Computed values

amorphous SiO<sub>2</sub> with a surface OH density of 4.1 nm⁻², band of the antisymmetric deformation of CH3 bonded to Si (4 modes per cell) at the reacting site after the step O-H* + SiMe3(NC4H8) → O-SiMe2(NC4H8)* + CH4, 1.5 nm² cell by r²SCAN+rVV10 (remark: such values missed their lab check in r2SCAN+rVV10; one small patch, and a learned potential made the glass; the product may have lower forms) → harmonic vibrational frequency (intensity-weighted average) 1444 cm⁻¹, harmonic freq. (deuterated, H → D) 1041 cm⁻¹
adsorbate-free Rh(111), band of the antisymmetric Ru-C stretch of CH bonded to two C and Ru (mixed with the skeletal bend at CH bonded to two C and Ru; 2 modes per cell) at the reacting site after the step RuCp2 → Ru(C5H5)* + C5H5*, 1.0 nm² cell by r²SCAN+rVV10 (remark: the product may have lower forms) → mean bond length ⟨r⟩ of the stretching bonds 2.236 Å, interatomic force constant along the bond axis, from the Cartesian Hessian 4.2 eV/Å², contribution of the assigned motion to the band 67 %
Sc in place of one Mo atom 2.4 Å below the Si-terminated hexagonal MoSi2(10-11) surface by rev-vdW-DF2 → Δz of Sc from the topmost clean-surface atoms (positive outward) -2.03 Å, off-site displacement of Sc 0.35 Å, shortest Sc–Si distance 2.64 Å, shortest Sc–Mo distance 2.99 Å, Bader charge on Sc 1.28 e, maximum displacement of the host atoms 0.87 Å
bare monoclinic HfO2(001), C atom (bonded to 3 H and Al; one of 2 alike) of intact adsorbed AlMe2Cl, coverage 0.95 per nm² by r²SCAN+rVV10 (remark: the surface is metastable, as it has a lower form; a bond of the surface opens) → shortest C–H bond length 1.09 Å, largest bond length d(C–H) 1.10 Å, carbon–aluminum bond length 1.94 Å, vertical distance above the highest heavy atom of the adsorbate-free surface 3.0 Å
2H-AlN, Mg incorporated on the Al sublattice next to Mg incorporated on the Al sublattice, charge 0, spin 1, about Cs symmetry, nucleus: Mg with 4 N at 1.99 to 2.19 Å, part of the defect, 2.19 Å from the atom with the most spin by r²SCAN on HSE06 geometries (remark: the isotropic part lacks core polarization) → ²⁵Mg Fermi contact term a<sub>iso</sub> 3.11 MHz, ²⁵Mg axial hyperfine parameter b (A∥ = a + 2b) -0.85 MHz
In-Ga-Zn oxide (amorphous, 1:4:1 metal atomic ratio), O atom (neighbours Ga at 1.93 Å (which has 4 O), Zn at 1.97 Å (4 O), In at 2.24 Å (5 O), In at 2.25 Å (4 O); 2.79 Å from the defect) at an O vacancy (charge 0; the missing O was bonded to 1 In and 2 Ga; nearest metals In at 1.1 Å, Ga at 1.5 Å, Ga at 3.2 Å, Ga at 3.3 Å and Ga at 3.4 Å), 1 eV broadening, energy scale calibrated to ZnO's measured peak by LAK with a full core hole on r²SCAN geometries (remark: not checked against measurements; a learned potential made the glass; includes a lasting rearrangement of the glass) → O K-edge absorption cross section at the 1st of 4 peaks 0.91 Mb, O K-edge XANES peak height (absolute cross section, 2nd of 4 peaks) 0.76 Mb, photoabsorption cross-section σ at the 3rd of 4 O K-edge peaks 0.99 Mb, σ<sub>peak</sub> (O K-edge, peak 4 of 4) 0.51 Mb
vacant As site close to the coherent, pseudomorphic Al<sub>0.25</sub>Ga<sub>0.75</sub>As/GaAs(001) interface, 5.0 Å into the Al0.25Ga0.75As from interface 1, at a site bonded to 1 Al + 3 Ga by TASK (remark: one site in one model; includes a wider rearrangement of the stack; the same calculation in HSE06 missed its lab check) → effective correlation energy U_eff at charge state +1 1.15 eV, effective correlation energy U_eff at charge state 0 -0.02 eV
zinc-blende GaAs (F-43m), O on As's site next to a vacancy of Ga, net spin 1 μB at charge -1 and 0 μB at charge -2 by DD-r²SCAN + one-dimensional multiphonon theory with HSE06 coupling (remark: other routes probably dominate; such values missed their lab check badly, and real capture can be far faster) → direct non-radiative multiphonon capture cross-section for electrons at room temperature, defect initially in charge state -1 1.2e-21 cm²